Calculated properties

Calculations on magnesium gallate (No. 63) with HSE06 yield a theoretical minimum direct band gap of 4.867 eV.